Task: estimate the RPBE on r2SCAN+rVV10 geometries result for a single Au atom adsorbed on a free-standing 1H-MoS2 monolayer containing one substitutional Re at one Mo site (remark: the same calculation in r2SCAN+rVV10 missed its lab check).
Answer: adsorption energy at the most stable site, relative to the isolated atom (positive = bound) 0.88 eV, transition-state energy for penetration relative to the free atom 5.33 eV, most favorable site energy, adatom on the perfect sheet as reference -0.55 eV and energy change from an adatom on the pristine sheet to the transition state for crossing the sheet 5.66 eV

Q: What does r2SCAN give for vacant O site in amorphous In–Zn oxide (In:Zn = 1:3) (number of atoms: 153, sample index: 4) (remark: a learned potential made the glass; not checked against measurements)?
A: The mean energy over all O sites relative to the most stable form found, charge +2, each only locally relaxed is 1.34 eV and the SD of the energy distribution over all O sites, charge +2, each site only locally relaxed is 0.59 eV.

Q: What does DD-r2SCAN + one-dimensional multiphonon theory with HSE06 coupling give for antimony on the nitrogen site in β-silicon nitride (nitrogen site having 3 silicon neighbours, mean distance 1.74 Å, excess of spin-up over spin-down worth 0 μB at charge 0 and 1 μB at charge -1) (remark: it has rearranged away from the named sites; one charge is never the lowest (negative U); the carrier changes its orbital on the way; from an extrapolated curve; near or past the s-wave limit, so it only shows fast capture; such values missed their lab check badly, and real capture can be far faster)?
A: The direct multiphonon electron capture cross-section at 300 K, charge state 0 is 6.8e-14 cm².

Task: estimate the r2SCAN+rVV10 on rev-vdW-DF2 geometries result for an ordered monolayer of the aminosilane C16H21NSi (O-H* + R-SiMe2(NMe2) → O-SiMe2R* + HNMe2, R = biphenyl-4-yl) on silanol-terminated alpha-quartz SiO2(0001) (9.7 OH nm⁻², all geminal) (molecules packed at 2.44 per nm², 2 to a cell) (remark: not checked against measurements; includes a rearrangement of the surface).
Answer: average reaction energy per adsorbate (uncoated surface and gas as reference, negative = favourable) -1.07 eV